Computed values

Crystal  Symmetry  System  Method  Remark  Result
(10-10)-oriented CaPd2NiGa4 surface  R-3m, #166  3.6 Å film  PBEsol  -  density of electronic states g(E) within roughly 0.2 eV on either side of the Fermi level 0.718 states/eV per atom
Ti4TaV3C4  R3m, #160  substitutional zirconium on the titanium site (Zr(Ti)) (site 2 of 2), 1 in 8  vdW-DF-C09  doubtful: it includes the strain energy of another functional's geometry  substitutional energy 0.34 eV
CuGa5Te8  P-42m  neutral Te vacancy (next to 3 Ga), 28-atom cell, from the pure elements  MACE-MPA-0 (machine-learned potential)  -  E_form 2.13 eV
MgLu2Ge2  P4/mbm  (100) surface, 10.6 Å film  PBEsol  -  E_vac − EF 3.22 eV
HfZrO  P2_1/c, #14  -  r2SCAN  -  density of electronic states g(E) within roughly 0.4 eV on either side of the Fermi level 0.357 states/eV per atom
KHgSe  -  (001) thin film, about 7 Å thick (on the ordered crystal's own axes)  PBEsol  -  CBM depth below vacuum 2.42 eV
W2Mo3S5Se5  Cm, #8  2D form, 2 layers  HSE06+D3(BJ)  doubtful  CBM depth below vacuum 4.13 eV
(0001)-oriented Co3Al4 surface  R-3m, #166  6.4 Å film  HSE06  -  density of electronic states g(E) within roughly 0.2 eV on either side of the Fermi level 0.510 states/eV per atom
(110)-oriented Mn2Fe3Pd3Ni2 surface  P4mm, #99  5.7 Å film  r2SCAN  not the ground state  density of electronic states g(E) within roughly 0.2 eV on either side of the Fermi level 0.521 states/eV per atom; maximum local spin moment 4.469 μB
MgAcReO6  P312, #149  neutral rhenium self-interstitial (Re(i)), 27-atom cell  PBEsol  -  total magnetization of the cell 0.999 μB; maximum local spin moment 0.699 μB
Mg2PN3  Cmc21  Cd substituting for P, 12.5% Cd  HSE06  doubtful: the k-mesh, or the interpolation on it, may be too coarse  calculated energy separation between the highest filled and lowest empty states 0.345 eV
HfZr3O8  I-42m  -  r2SCAN  -  photon energy at which the absorption coefficient reaches 10 μm⁻¹ 5.011 eV; reflectance at 589 nm 15.20 %; optical constant n at 589 nm 2.278; absorption index k at 589 nm 0.000; optical constant n at 193 nm 2.975; absorption index k at 193 nm 0.963
As3Se2SCl3  R3, #146  -  rVV10  -  bulk elastic modulus 33 GPa
CaCu2Al  R-3m, #166  -  PBEsol  -  ΔHf -0.24 eV per atom
Nb5Pt4Cu  P4/mmm, #123  neutral copper vacancy (V(Cu)), 40-atom cell, from the pure elements  r2SCAN  doubtful  E_form 2.28 eV
LaGa4Al  Cmcm  (110) surface, 12.9 Å film  SG4  doubtful  density of electronic states g(E) within roughly 0.2 eV on either side of the Fermi level 0.380 states/eV per atom